Simulation summary

## amorphous SiO2 with 4.1 OH per nm², band of the antisymmetric deformation of CH3 bonded to Si (4 modes per cell) at the reacting site after the step O-H* + SiMe3(OEt) → O-SiMe2(OEt)* + CH4, 1.5 nm² cell
DFT-PBEsol results
remark: such values missed their lab check in r2SCAN+rVV10; one small patch, and a learned potential made the glass; the product may have lower forms
intensity-weighted harmonic frequency ΣI_iω_i/ΣI_i: 1382 cm^-1